DFT results

Task: estimate the r²SCAN+rVV10 result for the reaction Zn(C2H5)2(g) → ZnC2H5* + C2H5* (dissociative adsorption; ZnC2H5 goes to the P atom and C2H5 to the In atom) at two bonded surface atoms (bare In and bare P) on clean InP(110) (1.47 nm² cell) (remark: charges from the smooth valence density).
Answer: Bader charge on the reacting P atom in the transition state -0.96 e, Bader charge on the reacting In atom in the transition state 0.93 e, Bader charge on the reacting Zn atom in the transition state 0.78 e and Bader charge on the reacting C atom in the transition state -0.35 e